First-principles data

rhombohedral Al2Mg3Se6 in #166 by r2SCAN+rVV10 -> shear modulus G 24 GPa, E 61 GPa
HfMn6GaSn5 in P-6m2 by r²SCAN -> shear modulus G 55 GPa, E 130 GPa
monoclinic Fe5O14Sr5 in #12 by r²SCAN -> shear modulus G 73 GPa, E 189 GPa
tetragonal As3SeY4 in #139 by r2SCAN+rVV10 -> shear modulus G 59 GPa, E 144 GPa
orthorhombic Cu2Ga3K in #63 by r²SCAN -> shear modulus G 34 GPa, E 88 GPa
Cd3InSbTe3 in R3m by r2SCAN+rVV10 -> shear modulus G 15 GPa, E 40 GPa
AlB2-type NbB2 in P6/mmm by LDA -> shear modulus G 224 GPa, E 544 GPa; vs experiment: Young's modulus = 630 GPa
1T'-tantalum ditelluride by r2SCAN+D4 -> shear modulus G 24 GPa, E 59 GPa
monoclinic BF5Mg in #15 by r²SCAN -> shear modulus G 25 GPa, E 60 GPa
hexagonal BiSc2Te in #194 by r2SCAN+rVV10 -> shear modulus G 39 GPa, E 99 GPa
orthorhombic As2CaRh in #63 by r²SCAN -> shear modulus G 28 GPa, E 76 GPa
orthorhombic In4NiTm in #63 by r²SCAN -> shear modulus G 35 GPa, E 91 GPa
hexagonal Au2Pd3Y in #191 by r²SCAN -> shear modulus G 50 GPa, E 134 GPa
rhombohedral GaSnTe in #166 by r2SCAN+rVV10 -> shear modulus G 16 GPa, E 41 GPa
triclinic Fe5Mn2 in #2 by r²SCAN -> shear modulus G 60 GPa, E 154 GPa
triclinic Ag8Cu8HfSe32Sn8Zn7 in #1 by r2SCAN+rVV10 -> shear modulus G 17 GPa, E 46 GPa